DFT results

Formula	System	Method	Remark	Result
amorphous HfO2 with 6.7 OH per 100 Å² of surface	tetrakis(dimethylamido)hafnium adsorbed on a full inhibitor layer of butyltrihydroxysilane (bound by Si(nBu)(OH)3 + OH* → SiC4H11O3* + H2O; 4.2 per nm²), less one molecule per cell,, lateral cell area: 1.19 nm²	rev-vdW-DF2//r2SCAN+rVV10	not checked against measurements; one patch of a glass that a learned potential made; the reference layer relaxed to a lower form	molecular adsorption energy (negative if bound) -0.88 eV
bare TiN(100)	reaction [C6H13S]* + Mo(CO)6 → [C6H13S]Mo(CO)5* + CO at a full inhibitor layer of hexanethiol (bound by HexSH → C6H13S* + ½ H2; 5.6 per nm²), less one molecule per cell,, 1.78 nm² cell, gas at 10 Pa	transition-state theory on rev-vdW-DF2//r2SCAN+rVV10	not checked against measurements; a higher saddle may lie on the way; from a constrained structure, not a true saddle; other bonds change too; with estimated vibrations	log10 of the net rate per site in s⁻¹, ignoring competing reactions (150 °C) -35.2; log10 of the net rate per site in s⁻¹, ignoring competing reactions (250 °C) -28.9; log10 of the net rate per site in s⁻¹, ignoring competing reactions (350 °C) -24.5
amorphous SiO2 with 4.1 OH per 100 Å² of surface	tricarbonyl(trimethylenemethane)ruthenium adsorbed on a full inhibitor layer of (dimethylamino)dimethyl(octyl)silane (bound by SiMe2(nOct)(NMe2) + H* → SiC10H23* + C2H7N; 2.8 per nm²), lateral cell area: 1.45 nm²	optB88-vdW//r2SCAN+rVV10	not checked against measurements; one patch of a glass that a learned potential made; the slab has a lower form	molecular adsorption energy (negative if bound) -1.05 eV
(110)-oriented W with a (2×1) superstructure of O in threefold hollows (one O per two surface W atoms)	reaction Ru(EtCp)2 → C14H17Ru* + H* (by C-H scission, on the surface's metal atoms; Ru(EtCp)2 = bis(ethylcyclopentadienyl)ruthenium) at a full inhibitor layer of aniline (bound by aniline → C6H6N* + ½ H2; 3.5 per nm²), less one molecule per cell,, lateral cell area: 1.70 nm²	r2SCAN+rVV10	-	reacting C-H distance at the transition state 1.56 Å; reacting H-W distance at the transition state 1.85 Å; reacting C-W distance at the transition state 2.42 Å